outward diffusive transport of Si at the mixed Al–Ni termination of NiAl(110), 1.4 Si atoms/nm², from its most stable site 2.15 to 4.3 Å deep to that on the surface by RPBE on rescaled rev-vdW-DF2 geometries (remark: not checked against measurements; metastable, as a structure with a displaced host atom lies over 1 eV lower; not the effective barrier, as the route passes a lower minimum that would trap the atom) => ETS − EIS without zero-point energy 0.06 eV
migration of the F atom deeper into tetragonal MoSi2 at its Si-terminated (112) surface, the most weakly bound atom of an adsorbed layer of 4.8 F atoms/nm² (4 per cell), with the others left on the surface, from its most stable site up to 2.15 Å deep to that 2.15 to 4.3 Å deep by BEEF-vdW on rescaled rev-vdW-DF2 geometries (remark: not checked against measurements; a host atom moved far off its site; not the effective barrier, as the route passes a lower minimum that would trap the atom) => ETS − EIS without zero-point energy 3.13 eV
inward diffusion of H at the TiN(100) surface, the most weakly bound atom of an adsorbed layer of 9.8 H atoms/nm² (7 per cell), with the others left on the surface, from its most stable site on the surface to that up to 2.15 Å deep by BEEF-vdW on rescaled rev-vdW-DF2 geometries (remark: not checked against measurements; metastable, as a structure with two adatoms bonded lies lower; the saddle leads to a state with another adatom moved; not the effective barrier, as the route passes a lower minimum that would trap the atom) => ETS − EIS without zero-point energy 1.72 eV
N diffusion into the Si/Ti-terminated Ti5Si3(0001) surface, the most weakly bound atom of an adsorbed layer of 10.4 N atoms/nm² (5 per cell), with the others left on the surface, from its most stable site on the surface to that up to 2.15 Å deep by BEEF-vdW on rescaled rev-vdW-DF2 geometries (remark: not checked against measurements; metastable, as a structure with one of the layer's atoms under the surface lies lower; the highest saddle may be that of a move along the surface; not the effective barrier, as the route passes a lower minimum that would trap the atom) => ETS − EIS without zero-point energy 0.02 eV